Computed values

We ran one-shot HSE06 on r2SCAN+rVV10 orbitals and geometries on a freestanding (100)-oriented monoclinic HfO2 (P21/c) thin film with a thickness of 3 cation layers (without adsorbed species) (remark: this method missed its lab check; it may have no barrier to the lower form; only metastable; the k-mesh can miss a band edge) and found that its ionisation energy from the bulk band edge (face with the higher vacuum level) is 8.82 eV and its ionisation potential from the bulk valence band maximum at the lower-vacuum-level face is 7.68 eV.